First-principles data

* rutile modification of TiO2, (101) film, strain ratio ε/ε_coherent = 25% on SnO2, SG P1: DD-PBE0 on r2SCAN+rVV10 geometries (remark: not checked against measurements; its symmetry isn't settled) calculated bandgap 3.04 eV